Simulation summary

crystal, symmetry, theory, formation energy from the elements [eV atom⁻¹]
Rh3PdSb2, "Pmc2_1, #26", r2SCAN, -0.41
C15H19ClN2OS, P-1, r2SCAN+rVV10, -0.14
BaNi4Bi12, "Im-3, #204", r2SCAN+rVV10, -0.14
Fe2CoNi8, "C2/m, #12", r2SCAN, -0.05
Ni4RuPt3, "C2/m, #12", r2SCAN, -0.04
Ba2Cu2RhO6, "C2/m, #12", r2SCAN+U, -1.63
Y4In, I4/m, r2SCAN, -0.20
Mn2FeCr3O8, "R-3m, #166", r2SCAN+U, -2.21
CaPdNpSe3, P21/m, r2SCAN, -1.58
Ba8Bi10O27, "R-3, #148", r2SCAN, -1.84
V5Mo2Al2, "P-1, #2", r2SCAN, -0.15
ScPd7Au4, "P-1, #2", r2SCAN, -0.37
BaMgCu, "I4/mmm, #139", r2SCAN, 0.00
Ba2Bi, "I4/mmm, #139", r2SCAN+rVV10, -1.01
KYB12, "Fm-3m, #225", r2SCAN, -0.36
La3Ru2In3, "C2/m, #12", r2SCAN, -0.55
Rb3Tb2DyO6, "C2/m, #12", r2SCAN, -2.96
Fe2TcBr8, C2/m, r2SCAN+U+rVV10, -0.62
KZnCrCl6, "P-31c, #163", r2SCAN+U+rVV10, -1.58
Zn2Ga6Sn, "C2/m, #12", r2SCAN, 0.09
CaBi2TiO6, "R3, #146", r2SCAN, -2.30
Sm2MnGa6, "Fm-3m, #225", r2SCAN, -0.62
Zn3Mn9O16, "P-4m2, #115", r2SCAN+U, -1.99
PuI2Cl6, "C2/c, #15", r2SCAN+rVV10, -1.23